First-principles data

Task: estimate the DFT-r2SCAN result for LiAcOTe (space group P4/nmm).
Answer: electron DOS mass m_de 0.42 m₀, effective DOS N_c (T = 300 K) 6.9e+18 cm^-3, CB1–CB2 separation 0.58 eV, m_h 0.65 m₀, m_dh* 2.7 m₀ and effective valence band density of states (300 K) 1.1e+20 cm^-3

Task: estimate the DFT-r2SCAN result for Zr5InPb3 (space group P63/mcm).
Answer: R(450 nm) 46 %, R(550 nm) 47 %, R(633 nm) 51 % and R(650 nm) 52 %

Q: What does DFT-r2SCAN give for Nd2ReC2 (space group Pnma)?
A: The density of states at the Fermi energy including spin-orbit interaction is 0.37 per eV per atom.

Q: What does DFT-r2SCAN give for SrPd2SiP (space group I4mm)?
A: The E_form is -0.9 eV atom⁻¹.

Task: estimate the DFT-r2SCAN result for PuAl3 (space group R-3m).
Answer: per-atom electron population of the occupied Pu(6d) states 3.2, band center ε_6d − E_F of occupied Pu states -2.57 eV, per-atom electron population of the occupied Pu(5f) states 5.3, band center ε_5f − E_F of occupied Pu states -0.95 eV, per-atom electron population of the occupied Al(3p) states 1.8 and band center ε_3p − E_F of occupied Al states -2.84 eV

Q: What does DFT-r2SCAN give for CaMgCu (space group Cmcm)?
A: The unscreened Drude plasma energy is 5.45 eV, the minimum unscreened plasma energy over polarizations is 4.54 eV, the lowest plasmon frequency is 10.72 eV, the plasmonic figure of merit −ε′/ε″ at 633 nm is 1.6, the fraction of incident sunlight absorbed by an opaque specimen is 23 % and the T_lum (film thickness 10 nm) is 41 %.

Task: estimate the DFT-r2SCAN result for Pt2Al (space group Pnma) (remark: metallic, and in good metals electrons carry most of the heat).
Answer: bulk-to-shear modulus ratio 3.48, longitudinal speed of sound 4.43 km/s, transverse acoustic velocity 2.02 km/s, mean sound velocity v_m 2.28 km/s, Debye temperature (Θ_D) 277 K and lower limit of lattice thermal conductivity 0.79 W m⁻¹ K⁻¹

Q: What does r2SCAN+rVV10 give for Ra4TeI5 (space group Immm)?
A: The small-sphere absorption in water over the 400–700 nm range is 1.4 μm²/μm³ and the small-sphere absorption in water over the 700–1350 nm range is 8.1 μm²/μm³.

Q: What does r2SCAN + SOC give for K3Tl2RhO6 (space group C2/m)?
A: The band gap E_g including spin-orbit coupling (r2SCAN) is 0.98 eV.

Task: estimate the r2SCAN+rVV10 result for SrSn5Se6 (space group C2/m).
Answer: distance between the nearest tin and selenium atoms 2.99 Å and distance between the nearest strontium and selenium atoms 3.06 Å

Task: estimate the DFT-r2SCAN result for SrAcNpN4 (space group I4mm).
Answer: mean Bader atomic volume of strontium 17.9 Å^3, mean Bader atomic volume of actinium 23.3 Å^3, mean Bader atomic volume of neptunium 13.5 Å^3 and mean Bader atomic volume of nitrogen 15.7 Å^3

Q: What does DFT-r2SCAN give for Ba2Cu3AgAs4 (space group P-4m2)?
A: The ε″ (interband, 0.5 eV) is 51, the ε″ (interband, 0.75 eV) is 30, the ε″ (interband, 1 eV) is 11, the ε″ (interband, 1.25 eV) is 6.6, the ε″ (interband, 1.5 eV) is 5.9 and the ε″ (interband, 2 eV) is 4.1.

Task: estimate the r2SCAN shifted to the HSE06 gap result for Na2PbZnF8 (space group Cmmm).
Answer: photon energy at which the direct absorption coefficient reaches 1 μm⁻¹ 4.64 eV, computed blueshift of the absorption onset from the bandgap 0.44 eV, photon energy at which the direct absorption coefficient reaches 10 μm⁻¹ 4.98 eV, α_dir(589 nm) 0.00 per μm and η_max of an ideal 0.5 μm thick solar cell (direct transitions only) 0.0 %

Q: What does r2SCAN+U+rVV10 shifted to the HSE06 gap give for ordered Cs0.5Rb0.5FeCl4 (space group C2/m)?
A: The refractive index along the a axis at 589 nm is 1.72, the real part of the refractive index for E ∥ b at 589 nm is 1.74 and the RI at 589 nm (along c) is 1.75.

Task: estimate the DFT-r2SCAN result for Ba2Pt4ZnIn3 (space group P-4m2).
Answer: ω_p 4.44 eV, root mean square (RMS) electron velocity on the Fermi surface 6.17 ×10⁵ m/s, figure of merit ρ_0λ 16.2 ×10⁻¹⁶ Ω m², min. plasma freq. 3.19 eV, maximum plasma frequency 4.95 eV and product of bulk resistivity and mean free path (ρ_0λ) along the optimal axis 13.0 ×10⁻¹⁶ Ω m²

Q: What does DFT-r2SCAN give for SrMgZn2 (space group Pnma)?
A: The incompressibility is 38 GPa.